- O interstitial in amorphous Ga-Zn-O (Ga:Zn = 5:1): DD-PBE0 (remark: a learned potential made the glass; not checked against measurements, and a related check on crystals missed) SD of the (0/-2) CTL over sites 0.18 eV, standard deviation over sites of the (0/-2) transition level above the valence band maximum 0.19 eV
- Cl-for-O substitution in amorphous Ga-Zn oxide with 1 Ga to every 1 Zn: HISS (remark: a learned potential made the glass; not checked against measurements; some of its traps are shallow in r2SCAN, and may ionise in a larger cell) SD of the (+1/-1) CTL over sites 0.20 eV
- O interstitial in amorphous In-Zn-O (In:Zn = 1:3): r2SCAN (remark: a learned potential made the glass; not checked against measurements, and a related check on crystals missed) SD of the (0/-2) CTL over sites 0.12 eV, standard deviation over sites of the (0/-2) transition level above the valence band maximum 0.13 eV
- O vacancy in amorphous Sn–Zn–O with a cation ratio Sn:Zn of 1:1: DD-PBE0 (remark: a learned potential made the glass; not checked against measurements; some of its traps are shallow in r2SCAN, and may ionise in a larger cell) SD of the (+2/0) CTL over sites 0.39 eV, σ of ε(+2/0) over sites, after any downhill hop at each charge 0.32 eV, standard deviation across sites of the ε(+2/0) level, with the +2 and 0 states at the same site 0.26 eV